TlAg2PO4 in I222, No. 23 was studied in r2SCAN meta-GGA, where its calculated spin-orbit-corrected direct band-gap energy equals 1.90 eV. Within HSE06 hybrid DFT, Tl3TbTm2Se6 in C2/m, No. 12 (remark: 4f levels left out) is found to have a calculated minimum vertical gap between the valence and conduction bands of 2.12 eV, a bandgap calculated with spin–orbit coupling (SOC) of 1.51 eV and a calculated spin-orbit-corrected direct band-gap energy of 1.89 eV. Within r2SCAN meta-GGA, TaNbMo2 in Fm-3m is found to have an unscreened Drude plasma frequency ħω_p of 8.08 eV, a lowest plasmon energy of 11.04 eV, a plasmonic figure of merit −ε′/ε″ at 633 nm of 0.18, an opaque-surface solar absorptance α_sol of 33 %, a visible transmittance T_vis at a film thickness of 10 nm of 23 % and a mean interband ε″ (800–2500 nm) of 30. Sb6O7(SO4)2 in Ccc2, No. 37 was studied in r2SCAN shifted to the HSE06 gap, where its lowest photon energy with direct absorption coefficient α_dir ≥ 1 μm⁻¹ equals 4.77 eV, its calculated absorption edge offset above E_g equals 0.20 eV, its lowest photon energy with direct absorption coefficient α_dir ≥ 10 μm⁻¹ equals 5.12 eV, its α_dir(589 nm) equals 0.00 per μm and its theoretical maximum power conversion efficiency of a 0.5 μm thick solar cell from direct absorption equals 0.0 %.